Zn(NO$_3$)$_2$·2H$_2$O (P2$_1$/c), (001)-oriented surface, outermost layer 2 O, subsurface N, from the bulk band edges; hybrid DFT (HSE06); VBM depth below vacuum: 9.75 eV
Ca$_2$GeS$_4$ (Pnma), (010)-oriented surface, outermost layer a half layer of Ca, subsurface S, from the bulk band edges; hybrid DFT (HSE06); VBM depth below vacuum: 5.90 eV